First-principles data

ScBi3Se4TeS (space group Cm, #8); rev-vdW-DF2; heat of formation: -0.66 eV per atom
NaLiZnTe2 (space group P3m1); PET-MAD-S 1.6 (machine-learned potential); heat of formation: -0.94 eV per atom
LaPdGaAl2 (space group Imm2); DFT (LDA) (remark: doubtful: it includes the strain energy of another functional's geometry); heat of formation: -0.71 eV per atom
NiCu2Sn4 (space group C2/m, #12); r2SCAN+rVV10; heat of formation: -0.05 eV per atom
Sn2PtS6 (space group R-3, #148), two-dimensional crystal, 1 layer; PET-OMat-S+D3(BJ) (machine-learned potential); heat of formation: -0.47 eV per atom
Ir2AuSi2 (space group I4/mmm, #139); PET-OMAD-S (machine-learned potential); heat of formation: -0.46 eV per atom
TiMnRuAl (space group F-43m, #216); DFT-PBEsol; heat of formation: -0.51 eV per atom
Sc2Co4MgZn (space group Amm2, #38); DFT-PBEsol; heat of formation: -0.12 eV per atom
AgRh3Pt5 (space group Fmm2, #42); vdW-DF-cx (remark: doubtful: it includes the strain energy of another functional's geometry); heat of formation: 0.06 eV per atom
Au7Cd3 (space group C2/m, #12); DFT-r2SCAN; heat of formation: -0.16 eV per atom
Ti2TaGe2 (space group P4/mbm); DFT-HSE06; heat of formation: -0.69 eV per atom
YAsSe (space group Pnma); DFT-r2SCAN; heat of formation: -1.68 eV per atom
TaIr (space group Pmma); PET-OMAD-S (machine-learned potential); heat of formation: -0.59 eV per atom
Ca3Mg2Al7 (space group C2/m); DFT-HSE06 (remark: doubtful: it includes the strain energy of another functional's geometry); heat of formation: -0.23 eV per atom
MgSn5 (space group P-62m, #189); DFT-HSE06 (remark: doubtful: it includes the strain energy of another functional's geometry); heat of formation: 0.10 eV per atom
tetragonal FeSi2; DFT-PBEsol; heat of formation: -0.51 eV per atom [measured: formation enthalpy -77.8 kJ/mol, or -0.269 eV/atom (tetragonal)]